Simulation summary

WHfSe4 [P2/m] (biaxially strained by +0.75% in the (001) plane) was studied in TASK, where its calculated band gap Eg equals 0.00 eV. AgK4RbAs2 [R-3m] was studied in r²SCAN0, where its calculated band gap Eg equals 2.11 eV. Within hybrid DFT (HSE06), PbGe3C2 [P3m1] (-2.25% biaxial strain parallel to (11-20), zero out-of-plane strain) is found to have a calculated band gap Eg of 0.00 eV. Within hybrid DFT (HSE06), HfTa2SiC4 [P3m1] (on the lattice of HfTi2SiC4) is found to have a calculated band gap Eg of 0.00 eV. Pb7STe6 [C2/m] was studied in N12-SX, where its calculated band gap Eg equals 1.12 eV. When unstrained WC (P-6m2) is measured, the band gap is 0 eV (a metal, no gap). hexagonal WC (+2.4% [1-100] uniaxial strain, lateral dimensions fixed) was studied in HSEsol, where its calculated band gap Eg equals 0.00 eV. Within hybrid DFT (HSE06), GaAlSc6O [P42/mmc] is found to have a calculated band gap Eg of 0.00 eV. CuAl6Sb2 [P-62m] was studied in DFT (LDA), where its calculated band gap Eg equals 0.00 eV. Within hybrid DFT (HSE06), Ag4SiCO6 [Pm] is found to have a calculated band gap Eg of 1.33 eV. Sb2Ga2SSe5 [Cm] (uniaxial strain ε = +0.75% along [001]) was studied in SCAN+rVV10, where its calculated band gap Eg equals 0.45 eV. Within rVV10, PbCdO2 [Pmm2] (pressure: 8 GPa) is found to have a calculated band gap Eg of 0.62 eV. Ni3PtCo4 [C2/m] (biaxially strained by -2.25% in the (100) plane) was studied in mBEEF, where its calculated band gap Eg equals 0.00 eV.